Q: What does optB88-vdW//rev-vdW-DF2 give for the step N2O* → NO* + N* on TMM-precovered Ru(0001) (2.9 TMM/nm²) (1.02 nm² cell, tmm: trimethylenemethane) (remark: not checked against measurements)?
A: The reaction energy (each species adsorbed separately) is -2.00 eV.